Calculated properties

Sr4PdPt (P4/mmm) by r2SCAN meta-GGA => cell volume per atom 33.8 Å^3/atom